Computed values

- BiSb₃Te₄S₂ (Pm): r2SCAN+D4 calculated band gap 0.35 eV
- BaV₂As₂O₁₁ (R-3m), keeping the BaTa₂As₂O₁₁ lattice: DFT-PBEsol calculated band gap 0.41 eV